Computed values

We ran DFT (PBEsol) on the band of the O-H stretch of weakly hydrogen-bonded OH bonded to Si (the higher in wavenumber of 2 such; 2 modes per cell) at the reacting site before the step O-H* + Hf(NEtMe)4 → O-Hf(NEtMe)3* + HNEtMe on α-cristobalite SiO2(101) with 4.9 single silanols per nm² (1.6 nm² cell) (remark: not checked against measurements; rough, from few k-points) and found that its in-plane IR intensity per cell (x + y) is 790 km/mol.

When the band of the scissor of PH2 bonded to Si (one mode per cell) at the reacting site after the step PH3(g) → PH2* + H* (at the two atoms of one dimer (bare Si and bare Si)) on clean Si0.75Ge0.25(001)-2×1 (2.4 nm² cell) is calculated with rev-vdW-DF2 (remark: not checked against measurements; the product may have lower forms), the absolute IR intensity A per cell (E-field perpendicular to the surface) is 2.0 km/mol.

When the band of the O-H stretch of weakly hydrogen-bonded OH bonded to In and Zn (one mode per cell) at the reacting site after the step O-H* + O-SiH2(NHtBu)* → (O)2SiH2* + tBuNH2 (earlier: SiH2(NHtBu)2 binds at O-H and loses NHtBu as tBuNH2) on amorphous InGaZnO4 with 6.9 OH per nm² (1.2 nm² cell) is calculated with rev-vdW-DF2 (remark: not checked against measurements; one small patch, and a learned potential made the glass; the product may have lower forms), the absolute IR intensity A per cell (E-field perpendicular to the surface) is 7.2 km/mol.

When the band of the rock of NH2 bonded to Si (one mode per cell) at the reacting site before the step N-HfCl3* + N2H4 → N-HfCl2(NHNH2)* + HCl (earlier: HfCl4 binds at N-H and loses Cl as HCl) on (0001) surface of β-Si₃N₄ bearing 6.0 NH₂ and 6.0 NH per square nanometer (1.5 nm² surface cell) is calculated with DFT (PBEsol) (remark: not checked against measurements; less sure, as it couples to atoms that were held; rough, from few k-points), the in-plane IR intensity per cell (x + y) is 330 km/mol.

We ran r2SCAN+rVV10 on the band of the rock of CH3 bonded to Ir (2 modes per cell) at the reacting site after the step SiMe3* → SiMe2* + Me* (earlier: SiMe3(NMe2) dissociates at its bond to NMe2) on clean Ir(111) (1.0 nm² surface cell) (remark: not checked against measurements; the product may have lower forms) and found that its absolute IR intensity A per cell (E-field perpendicular to the surface) is 0.2 km/mol.

We ran r2SCAN+rVV10 on the band of the C-H stretch of CH2 bonded to C and two Ru (the higher in wavenumber of 2 such; one mode per cell) at the reacting site after the step ZnEt2 → ZnEt* + Et* on Ru(0001) with 0.25 ML of O in hcp hollows, (2×2) (1.0 nm² surface cell) (remark: not checked against measurements; the product may have lower forms) and found that its absolute IR intensity A per cell (E-field perpendicular to the surface) is 1.0 km/mol.

When the band of the skeletal bend at Si bonded to two C, N and O (2 modes per cell) at the reacting site after the step O-H* + SiMe2(NMe2)2 → O-SiMe2(NMe2)* + HNMe2 on hydroxylated monoclinic HfO2(-111), with 2.3 terminal OH and 2.3 bridging OH per nm² (1.3 nm² cell) is calculated with r2SCAN+rVV10 (remark: not checked against measurements; the product may have lower forms; less sure, as it couples to atoms that were held), the absolute IR intensity A per cell (E-field perpendicular to the surface) is 1.6 km/mol.

When the band of the Si-N stretch of NH2 bonded to Si (one mode per cell) at the reacting site after the step NH3(g) → NH2* + H* (at two bonded surface atoms (bare Si and bare Si)) on otherwise hydrogen-covered silicon (110) face (1.3 nm² surface cell) is calculated with DFT (PBEsol) (remark: not checked against measurements; the product may have lower forms; rough, from few k-points), the in-plane IR intensity per cell (x + y) is 52 km/mol.

We ran DFT (PBEsol) on the band of the antisymmetric La-O stretch of O bonded to Hf and three La (one mode per cell) at the reacting site after the step O-HfCl3* + H2O → O-HfCl2(OH)* + HCl (earlier: HfCl4 binds at O-H and loses Cl as HCl) on hydroxylated hexagonal La2O3(0001), with 10.0 OH per nm² (1.2 nm² cell) (remark: not checked against measurements; one of several forms of this termination; the product may have lower forms; less sure, as it couples to atoms that were held; rough, from few k-points) and found that its in-plane IR intensity per cell (x + y) is 130 km/mol.

We ran r2SCAN+rVV10 on the band of the scissor of NH2 bonded to two Mo (one mode per cell) at the reacting site after the step NH3 → NH2* + H* (NH3 dissociates at a bond to H) on θ_O = 0.5 ML on Mo(110), threefold hollow sites, (2×1) (1.1 nm² surface cell) (remark: not checked against measurements; the product may have lower forms) and found that its absolute IR intensity A per cell (E-field perpendicular to the surface) is 33 km/mol.

We ran r2SCAN+rVV10 on the band of the Al-O stretch of OH bonded to Al (one mode per cell) at the reacting site after the step O-H* + HfCl4 → O-HfCl3* + HCl on a-Al₂O₃ with 7.2 surface OH sites per nm² (1.1 nm² surface cell) (remark: not checked against measurements; one small patch, and a learned potential made the glass; other bonds also changed, which the equation doesn't show; the product may have lower forms) and found that its absolute IR intensity A per cell (E-field perpendicular to the surface) is 19 km/mol.

When the band of the antisymmetric N-H stretch of weakly hydrogen-bonded NH2 bonded to Al and Mo (one mode per cell) at the reacting site after the step N-H* + MoO2Cl2 → N-MoO2Cl* + HCl on AlN(101̄0) with 1 ML NH₂ atop surface Al and 1 ML H atop surface N (one per site) (0.9 nm² surface cell) is calculated with r2SCAN+rVV10 (remark: not checked against measurements; the product may have lower forms), the absolute IR intensity A per cell (E-field perpendicular to the surface) is 1.0 km/mol.